Q: What does r²SCAN+rVV10 give for the reaction B2H6 → B2H5* + H* (opening one of the surface's Si-Si bonds) on Si(100)-(2×1) with two Cl per dimer, one on each dimer atom (simulation cell cross-section 1.18 nm²) (remark: this method missed its lab check on barriers)?
A: The barrier height measured from the adsorbed state is 2.62 eV and the TS energy relative to separated reactants is 2.43 eV.

Q: What does r²SCAN with HSE06 band edges + a hydrogenic model with r²SCAN's band mass give for a Sc<sub>Mg</sub> center in ordered Mg<sub>0.5</sub>Zn<sub>0.5</sub>O in Pmc2<sub>1</sub> (alloy with an ordered atomic arrangement) (remark: less sure for a partly filled d or f shell; the host's gap may be too narrow; this method missed its lab check)?
A: The (0/+1) defect level above the top of the valence band is 3.78 eV and the (0/+1) defect level below the bottom of the conduction band is 0.08 eV.

Q: What does r²SCAN+rVV10 give for a free-standing (001) film of 8 cation layers cut from monoclinic (P21/c) HfO2 (in-plane lattice relaxed, with areas as cut, bare) (remark: not checked against measurements)?
A: The mean Bader charge of the cations in cation layer 1, counted inward from the surface and averaged over the two faces is 2.59 e, the mean Bader charge of the cations in cation layer 2, counted inward from the surface and averaged over the two faces is 2.65 e, the mean Bader charge of the cations in cation layer 3, counted inward from the surface and averaged over the two faces is 2.65 e and the mean Bader charge of the cations in cation layer 4, counted inward from the surface and averaged over the two faces is 2.65 e.

Q: What does DFT-r2SCAN give for an O atom (bonded to 2 In and 1 Ga at 1.81 to 2.08 Å) in a-In-Ga-O (cation ratio In:Ga = 1:5) (sample 1, generated by quenching, no defect introduced) (remark: such values missed their lab check; a learned potential made the glass)?
A: The ¹⁷O QCC (C_Q) is 4.91 MHz and the quadrupolar asymmetry parameter η<sub>Q</sub> is 0.58.

Task: estimate the ωB97M-V/SMD//B3LYP-D4 result for the aqueous Sn(OH)<sub>3</sub>-OSn(OH)<sub>3</sub> + OH⁻ reaction (Sn–O cleavage, SnO<sub>2</sub> cluster model) (2 extra explicit H2O, [etchant] = 1 M, hydrolysis pathway) (remark: this method missed its lab check; the metal has fewer neighbors than in many solids, so may react far more easily than its film; the metal may hold too few waters; ωB97M-V's barriers on metals are below measured ones; forms with a further bridge, which can be much lower, were left out).
Answer: Δ‡G at 25 °C (greatest increase from the reactants or any preceding local minimum) 48.1 kJ mol⁻¹ and common logarithm of the transition-state theory (TST) rate per bond per second in 1 molar etchant at 25 °C 4.4

Q: What does r²SCAN+rVV10 give for initially clean Al(110) after adsorption of 8.9 F atoms per nm² (0.90 nm^2 surface supercell) (remark: a rebuilt layer, which a real surface needn't reach; from a provisional projection)?
A: The baseline mean ICOHP per surviving Al–Al back bond, prior to modification, surface Al that goes on to bond 1 added F is -2.17 eV and the mean ICOHP per intact Al–Al back bond in the modified surface, surface Al carrying 1 added F is -2.26 eV.

Task: estimate the PBE0-D3(BJ)//ωB97X-D3(BJ) result for the gas-phase dissociative ionization e⁻ + SnMe3Cl → SnMe3⁺ + Cl + 2 e⁻ (remark: not checked against measurements).
Answer: 0 K thermochemical limit for the reaction 10.52 eV

Task: estimate the PBEsol ΔSCF on r²SCAN geometries result for a C<sub>S</sub> center in 2H-tungsten(IV) sulfide (2H polytype, at the measured lattice, charge -2, atom: W with 1 C at 2.03 Å and 5 S at 2.41 to 2.43 Å, 2.0 Å from the defect) (remark: such values missed their lab check, which had only other elements).
Answer: W 4f core-level shift relative to the perfect crystal -1.13 eV

Task: estimate the DFT-r2SCAN result for an O atom (bonded to 2 In and 1 Zn; 3.65 Å from the defect) at interstitial H (charge +1; as a hydroxyl; nearest metals In at 2.6 Å, In at 2.6 Å, In at 2.7 Å, In at 3.1 Å and In at 3.3 Å) in non-crystalline In–Ga–Zn oxide with [In]:[Ga]:[Zn] = 3:1:2 (remark: such values missed their lab check; a learned potential made the glass).
Answer: ¹⁷O QCC (C_Q) 4.61 MHz and quadrupolar asymmetry parameter η<sub>Q</sub> 0.74

Q: What does ωB97M-V//ωB97X-D3(BJ) give for gaseous RuH(CO) (name: carbonylhydridoruthenium) (remark: not checked against measurements; a ground state's spin is unsure)?
A: The adiabatic electron affinity EA_ad is 1.01 eV and the negative-ion vertical detachment energy is 1.93 eV.

Task: estimate the HSE06 (partly with r²SCAN force constants) + T-matrix and Boltzmann transport result for Ge on Al's site in alpha-Al2O3 in R-3c (charge -1, no free-carrier scattering, averaged over directions) (remark: the same calculation in r2SCAN missed its lab check on dopants that give free carriers; the defect's scattering is probably a little low).
Answer: phononic thermal conductivity at room temperature with 1 × 10¹⁷ defects per cubic centimeter 37.3 W/m-K, κ<sub>lat</sub>(300 K) at a defect concentration of 1×10¹⁸ cm⁻³ 37.1 W/m-K, k<sub>L</sub> (300 K, defect conc. 1e19 cm⁻³) 35.4 W/m-K, κ<sub>L</sub> at room temperature with 1 × 10²⁰ defects/cm³ 27.1 W/m-K and phonon thermal conductivity at room temperature and a defect density of 1 × 10²¹ cm⁻³ 13.7 W/m-K

Task: estimate the r²SCAN on r²SCAN+rVV10 geometries result for an O atom (bonded to H and C) of intact adsorbed EtCOOH on adsorbate-free Cu(111) (surface coverage 1.14 nm⁻²).
Answer: ground-state Bader charge of O -1.22 e, final-state partial charge on O from Bader analysis, including the charge of the core hole -0.80 e and adsorbate Bader electron gain in the core-hole state (overstates charge transfer) 0.60